DFT results

Calculations on a N_Si center in zinc blende SiGe (T_d-symmetric defect with charge q = 0 in the ordered alloy) with RPBE at r2SCAN's lattice (remark: the cell may be too small; may depend on the cell's size and k-points) yield an average distance between the defect N atom and 4 neighboring Ge atoms of 2.145 Å.